formula; symmetry; functional; remark; result
BaSr2Pd; Cmcm; r2SCAN+rVV10; -; "Ba 5p electron count per atom (filled states) 6.0; normalized first moment of the occupied Ba 5p projected density of states about E_F -14.28 eV; Pd 4d electron count per atom (filled states) 9.7; normalized first moment of the occupied Pd 4d projected density of states about E_F -2.83 eV"
BaIn4I6; Cm; r2SCAN+rVV10; -; "mean Bader basin volume V_Bader of Ba 28.6 Å³; mean Bader basin volume V_Bader of In 31.3 Å³; mean Bader basin volume V_Bader of I 48.9 Å³"
La2Ga3; Cmcm; r2SCAN; -; "real part ε_1 of the complex permittivity for 633 nm light 5.3; imaginary permittivity ε″ at 633 nm 19"
SrInSn2; P4/mmm; r2SCAN; -; "d_NN(Sn–Sn) 2.91 Å; minimum indium–tin bond distance d_min 3.23 Å; minimum strontium–indium bond distance d_min 3.55 Å"
Na3TaSeS3; R3m; r2SCAN+rVV10; -; "average Bader charge of Na 0.87 e; average Bader charge of Ta 1.99 e; average Bader charge of Se -1.11 e; average Bader charge of S -1.16 e"
TlBa2(OH)7; C2/c; r2SCAN; -; "hole mass 9° off [101] 3.3 m0; m_h* (∥ b) 8.6 m0; hole mass 3° off [10−1] 21 m0"
La5SeS4; Immm; r2SCAN+rVV10; -; "G 40.6 GPa; modulus of elasticity 105 GPa; Poisson coefficient 0.29; mass density 5.80 g/cm3; inverse volume compressibility 84.8 GPa; A_U 2.8"
Zr2Zn2Al; Cmmm; r2SCAN; -; volume per atom 18 A^3/atom
Rh2PtAl; Cmmm; r2SCAN; -; "N(E_F) including spin-orbit coupling 0.70 per eV per atom; SOC-corrected cohesive energy 5.37 eV per atom"
MgCo2Sn2; Pmmn; r2SCAN; -; "mean Bader basin volume V_Bader of Mg 5.8 Å³; mean Bader basin volume V_Bader of Co 16.9 Å³; mean Bader basin volume V_Bader of Sn 23.4 Å³"
CsHfCl5; Immm; HSE06; -; calculated E_g 4.6 eV
MgTaNi2; P4/mmm; r2SCAN; -; "G 50.3 GPa; modulus of elasticity 133 GPa; Poisson coefficient 0.33; mass density 9.64 g/cm3; inverse volume compressibility 126 GPa; A_U 1.9"
Sc2MgC; P63/mmc; r2SCAN; -; "R(450 nm) 40 %; R(550 nm) 44 %; R(633 nm) 48 %; R(650 nm) 49 %"
Au2P2S6; C2/m; r2SCAN+rVV10; metallic, and in good metals electrons carry most of the heat; "K/μ 1.98; compressional wave velocity 3.07 km s⁻¹; transverse sound velocity 1.69 km s⁻¹; mean sound speed 1.88 km s⁻¹; Debye temperature T_D 201 K; κ_min 0.46 W m⁻¹ K⁻¹"
Cs2CuI3Br; Immm; r2SCAN+rVV10; -; ΔH_f -1.1 eV per atom
Sr3Rh4Zn4; I-43m; r2SCAN; -; "ε_2^inter(3 eV) 9.1; ε_2^inter(5 eV) 5.2"